Calculated properties

crystal  case  functional  remark  result
gas-phase DEA channel Mg(NH2)2 + e⁻ → Mg(NH2) + NH2⁻  -  B2GP-PLYP-D3(BJ)//ωB97X-D3(BJ)  not checked against measurements  thermochemical threshold energy at 0 K 2.90 eV
bare monoclinic ZrO2(-111)  etch step NF3(g) → 2 F (each on 1 Zr) + F (on 2 Zr) + N (on 1 O), which forms NO, where the NO is held as a cation (NF3 breaking its N-F bond), 1.33 nm² cell  transition-state theory on r2SCAN+rVV10  not checked against measurements  log10 of the rate of crossing the barrier in s⁻¹ (from the gas at 1 Torr, per free site, 25 °C) 4.7; log10 of the rate of crossing the barrier in s⁻¹ (from the gas at 1 Torr, per free site, 250 °C) 3.4; log10 of the rate of crossing the barrier in s⁻¹ (from the gas at 1 Torr, per free site, 600 °C) 2.9; log10 of the rate constant of crossing the barrier in s⁻¹ (from the adsorbed state, 25 °C) 8.5; log10 of the rate constant of crossing the barrier in s⁻¹ (from the adsorbed state, 250 °C) 10.1; log10 of the rate constant of crossing the barrier in s⁻¹ (from the adsorbed state, 600 °C) 11.0
O-enriched TiN(001)/monoclinic HfO2(010)/TiN(001) heterostructure (O excess of 7.5 nm⁻²)  O atom (bonded to 1 Ti at 1.95 Å and 2 Hf at 2.13 to 2.17 Å; 1.6 Å from the defect's centre; 1.9 Å into the monoclinic HfO2(010) from the electrode's outer plane) at an O vacancy (2.1 Å into the monoclinic HfO2(010) from the electrode's outer plane) in a stack  r2SCAN ΔSCF  atoms' shifts narrowly missed their lab check; one small model of the interface; includes a wider rearrangement of the stack  core-level O 1s binding-energy shift (relative to the same atom without the defect) 0.36 eV
a-InGaZnO4 model prepared by cooling at 3 K/ps  Zn atom (bonded to 4 O at 1.89 to 2.10 Å), pristine structure from quench run 3  r2SCAN with semicore states  such values missed their lab check; a learned potential made the glass  quadrupole coupling C_Q of ⁶⁷Zn 24.8 MHz
anatase TiO2(001) hydroxylated to 4.7 terminal OH groups/nm²  surface O atom (bonded to H and Ti, and to Ti of the adsorbate; donating an H bond to O; level with the adsorbate-free surface's top heavy atom) beside the adsorbed product of the step O-Ti(OiPr)3* + O3 → O-Ti(OiPr)2(OCMe2-OOOH)* (earlier: Ti(OiPr)4 binds at O-H and loses OiPr as iPrOH), surface coverage 0.78 nm⁻²  r2SCAN ΔSCF on r2SCAN+rVV10 geometries  its lab check passed, but had no case like this; the real surface's full reconstruction is left out; the product may have lower forms  core-level O 1s binding energy (from the vacuum level of the adsorbate-free surface, calibrated to one measured line) 536.83 eV; core-level O 1s binding-energy shift (relative to the substrate's own line) 1.18 eV; initial-state part of the O 1s shift (relative to the substrate's own line) 0.08 eV; final-state (screening) part of the O 1s shift (relative to the substrate's own line) 1.10 eV
amorphous In-Zn-O with In:Zn = 1:3  Zn atom (bonded to 5 O at 1.95 to 2.43 Å), pristine structure from quench run 2  r2SCAN meta-GGA  such values missed their lab check; a learned potential made the glass  quadrupole coupling C_Q of ⁶⁷Zn 27.2 MHz; field-gradient asymmetry η 0.76
non-crystalline In–Ga–Zn oxide with [In]:[Ga]:[Zn] = 1:3:2  O atom (bonded to 2 Ga and 2 Zn; 3.20 Å from the defect) at an O vacancy holding one H (charge +1; as H on metal; the missing O was bonded to 3 Ga and 1 Zn; nearest metals Ga at 1.8 Å, Ga at 2.2 Å, Ga at 2.3 Å, Zn at 2.3 Å and Ga at 2.9 Å)  HSE06 on r2SCAN geometries  such values missed their lab check; a learned potential made the glass  quadrupole coupling C_Q of ¹⁷O -2.12 MHz
near-interface N dangling bond with two Si back bonds for Si3N4 on polar-oriented GaN  4.8 Å into the amorphous Si3N4 from interface 2, the N face, (000-1), of GaN against Si3N4, total charge 0, reaction: N-H + H′2 → N-H′ + HH′  HSE06 hybrid DFT  one path at one site in one model; not checked against measurements  reaction energy (final less initial state) 0.00 eV
gas-phase ion-pair formation e⁻ + PhPO3H2 → C6H6O2P⁺ (SMILES O=[P](O)c1ccccc1) + OH⁻ + e⁻  parent molecule: phenylphosphonic acid  B2GP-PLYP-D3(BJ)//ωB97X-D3(BJ)  not checked against measurements  thermochemical threshold energy at 0 K 10.11 eV
gaseous SnMe3(OMe)  name: methoxotrimethyltin  ωB97X-D3(BJ)  -  zero-point energy 4.080 eV
the first intermediate in the aqueous cleavage of the Si-O bond of SiH2(OSiH3)-OSiH3 (a cluster model of hydrogen silsesquioxane) by water  3 further explicit waters, in pure water, associative path; at this point: adduct  ωB97M-V/SMD//B3LYP-D4  -  Si-O Wiberg bond order (bond to the leaving group) 0.61; intrinsic atomic orbital charge on the central Si 1.35 e; intrinsic atomic orbital charge on the leaving O -1.03 e
polar orthorhombic (space group No. 29) Hf0.5Zr0.5O2 co-substituted with La (6.25% of cation sites) and Si (3.12% of cation sites) plus compensating O-site vacancies (1.56% of O sites)  zero stress, one Zr15Hf14La2SiO63 special quasirandom structure (SQS)  r2SCAN+rVV10  not checked against measurements  lattice constant a 5.273 Å; lattice constant b 5.074 Å; lattice constant c 5.131 Å